DFT results

Crystal & Space group & Case & Theory & Remark & Result \\
\hline
clean (0001) surface of hexagonal La₂O₃ & - & F atom (bonded to 3 La of the surface; F-surface La 2.38 to 2.65 Å) of reacted hexafluorobutadiene (split into 3 × F (on La) and C4F3 (on La and O)), adsorbed at a surface density of 0.83 × 10¹⁴ per cm² & r2SCAN on r2SCAN+rVV10 geometries & other products may be lower & atoms-in-molecules (AIM) charge on F in the ground state -0.83 e \\
monoclinic zirconia & - & nearest-neighbor Nb_Zr–Fᵢ pair, charge 0, atom: F with 4 Zr at 2.15 to 2.74 Å and 7 O at 2.30 to 2.73 Å, part of the defect & r²SCAN & - & QTAIM atomic charge of F in the ground state -0.80 e \\
MoC (molybdenum monocarbide) & P6̄m2, no. 187 & fluorine trapped by the carbon vacancy, F coordinated by 6 Mo and 8 C & r²SCAN & - & partial charge on fluorine from Bader analysis -0.78 e; Bader atomic volume of fluorine 8.1 Å3 \\
a-Si₃N₄ whose surface holds 4.3 F and 4.3 NH per nm² & - & F atom (in F5W; bonded to W; one of 5 alike) of reacted WF6 (split into F5W (on N) and F (on Si)), adsorbed at a surface density of 0.86 × 10¹⁴ per cm² & r2SCAN on r2SCAN+rVV10 geometries & one small patch, and a learned potential made the glass; the surface is metastable, as it has a lower form; other products may be lower; less sure, as electrons probably drifted into a level that the hole pulls down & Bader charge of F with the core hole (hole charge included) 0.06 e; Bader electrons gained by the adsorbate upon core-hole creation (overestimates the charge transfer) 0.30 \\